formula & symmetry & system & method & remark & surface energy [J/m2] \\
\hline
Ca2CuTaO6 & P21/c, #14 & (112) slab & r2SCAN & - & 1.31 \\
InMo3F12 & R-3, #148 & (10-11) slab & r2SCAN & may be polar & 0.77 \\
BaCO3 & Cmcm & (001) surface & r2SCAN & - & 0.24 \\
Ra2Ba4Au3Sb3 & P-3m1 & (0001) surface & r²SCAN+rVV10 & may be polar & 0.65 \\
Cs8MoAs14O4 & C2, #5 & (110) slab & r²SCAN+rVV10 & - & 0.19 \\
HfZn3 & Cmcm, #63 & (010) slab & r2SCAN & - & 1.54 \\
NiGa & P213, #198 & (201) slab, without spin polarization & r2SCAN & - & 1.72 \\
CsRbKAuPb3Sn & Pc, #7 & (10-1) slab & r2SCAN & - & 0.20 \\